DFT results

[HSE06 ΔSCF on r2SCAN+rVV10 geometries] (101) surface of α-cristobalite SiO2 with a single-silanol density of 4.9 nm⁻², C atom (in a molecule with no bond to the surface; bonded to 3 H and N; one of 4 alike) of intact adsorbed W(NtBu)2(NMe2)2, coverage 0.61 per nm² (remark: not checked against measurements): core-level C 1s binding-energy shift (relative to C bonded to 3 H and N in gaseous W(NtBu)2(NMe2)2) = -0.01 eV